Within TM, HfZrInAl (P4mm) is found to have a heat of formation of -0.39 eV per atom. K2TeS2 (Cmc21) was studied in r²SCAN, where its mh* (harmonic average over directions) equals 0.907 m₀. zinc-blende AlAs (F-43m) (-0.5% biaxial strain in the (111) plane) was studied in r²SCAN, where its a equals 5.662 Å, its volumetric mass density equals 3.729 g/cc, its mean NN distance equals 2.450 Å, its minimum first-shell coordination distance d_min of Al equals 2.450 Å, its longest Al–neighbour distance in the first coordination sphere equals 2.457 Å and its εzz (z normal to the (111) plane) equals 0.241 %. When unstrained AlAs (cubic, F-43m) is measured, the density is 3.76 g/cm³ (300 K). When unstrained AlAs (zincblende, F-43m) is measured, a = 5.66 Å (291 K). SrCaPtCu (F-43m) was studied in GGA-PBEsol, where its heat of formation equals -0.36 eV per atom. Within HSE06+D3, ordered Hf0.5Zr0.5S2 (P2/m) is found to have a mean separation ⟨d⟩ between zirconium and its 6 closest neighbors of 2.554 Å. Within HISS, CdSnZn2Te4 (C2/m) is found to have a mean atomic volume of 26.3 Å3/atom. Within BEEF-vdW, B20 RuGe (+1% uniaxial strain along [111]) is found to have a mean atomic volume of 14.8 Å3/atom. Within MACE-MPA-0 (machine-learned potential), Mg2NiSi (P63/mmc) is found to have a bulk modulus B of 84 GPa. Pt2Ni4Al3Ge3 (I4/mmm) was studied in AM05, where its average DOS within approximately ±0.4 eV of the Fermi level equals 0.388 states/eV per atom. Within r2SCAN+D3(BJ)-ATM+SOC, La2AuCu (Pm) is found to have a mean atomic volume of 26.1 Å3/atom. Cu2InGaSe2Te2 (C2) (+3% biaxial strain in the (001) plane, other dimensions held) was studied in r2SCAN+rVV10, where its E_strain equals 18.67 meV/atom and its mean in-plane stress (negative in compression) equals 3.641 GPa. Cd4SSeTe2 (I-42m) (on the lattice of Hg4SSeTe2) was studied in HSE12+SOC, where its calculated min. direct gap equals 1.324 eV. LaPtBi2 (P4/nmm) was studied in SevenNet-l3i5 (machine-learned potential) (remark: without LO-TO splitting), where its highest phonon wavenumber at q = 0 (without LO–TO splitting) equals 111 1/cm. Within TM, CsAgSn2O3 (C2) is found to have a mh* (harmonic average over directions) of 0.757 m₀. AlZn (Cm) (on the lattice of AlCu) was studied in r²SCAN, where its mean NN distance equals 2.568 Å and its mean Zn-site bond distance (CN = 12) equals 2.647 Å. Within LDA, SrMgTl2 (Fm-3m) is found to have a heat of formation of -0.38 eV per atom. TaNO (I41md) (-1.5% biaxial strain in the (001) plane) was studied in r²SCAN, where its lowest optical-branch frequency at the BZ center (negative for an imaginary mode) equals 110.0 1/cm, its mean high-frequency relative permittivity equals 6.647 and its long-wavelength index of refraction (isotropic average) equals 2.578. Within HLE16, Mg2SiGePSb3 (P1) (remark: doubtful) is found to have a mean high-frequency relative permittivity of 10.60 and a long-wavelength index of refraction (isotropic average) of 3.256. AgAu2Cu9 (P-3m1) was studied in r²SCAN, where its heat of formation equals 0.00 eV per atom. Within r²SCAN, magnesium sulphide (F-43m) is found to have an a of 5.662 Å, a volumetric mass density of 2.062 g/cc, a mean NN distance of 2.452 Å and a mean separation ⟨d⟩ between sulfur and its 4 closest neighbors of 2.452 Å. In the lab, MgS (F-43m) shows a = 5.62 Å (zincblende). In the lab, MgS (cubic, Fm-3m) shows a density of 2.68 g/cm³ (298 K). Within MACE-MPA-0 (machine-learned potential), Pd2CuAgSn8 (I4/mmm) is found to have a mean atomic volume of 24.3 Å3/atom. Within GW (G0W0 from HSE06), ZrTiGeS6 (P3m1) is found to have a calculated band gap of 1.16 eV. Within r²SCAN, BaLuO2Cl (P4mm) (remark: without LO-TO splitting) is found to have a highest phonon wavenumber at q = 0 (without LO–TO splitting) of 458 1/cm. Within PET-OMAD-S (machine-learned potential), Cu4TiTeS3 (Cm) is found to have a transverse elastic wave velocity in the polycrystal of 2.534 km s⁻¹ and a Debye temperature from elastic constants of 321.5 K. Within MS2, ZnInAsSe (R3m) is found to have a calculated band gap of 0.43 eV. LiCa2NS (P4/mmm) was studied in r²SCAN, where its calculated min. direct gap equals 1.393 eV. Zn4NiAu (P4/mmm) was studied in PBEsol+DMFT, where its calculated band gap equals 0.00 eV. YV2Ga2 (I4/mmm) (at 20 GPa) was studied in r²SCAN, where its a equals 3.634 Å, its cell parameter along the c axis equals 11.60 Å, its volumetric mass density equals 7.158 g/cc, its mean NN distance equals 2.525 Å, its minimum first-shell coordination distance d_min of Ga equals 2.407 Å and its longest Ga–neighbour distance in the first coordination sphere equals 2.486 Å. K2BrCl (P-6m2) was studied in MS0, where its mean atomic volume equals 42.1 Å3/atom. GaAl2As3 (C222) (on the lattice of GaAl2P3) was studied in mBJ, where its calculated band gap equals 1.95 eV. KNaIn2IBr3 (Pm) was studied in SCAN (remark: doubtful: it includes the strain energy of another functional's geometry), where its E_mix (ref. KNaIn2I4 and KNaIn2Br4, both P2/m) equals 0.928 meV/atom. Within r²SCAN, ordered AlP0.5As0.5 (P-4m2) (-3% biaxial strain in the (110) plane) is found to have an E_strain of 16.81 meV/atom and a mean in-plane stress (negative in compression) of -4.281 GPa.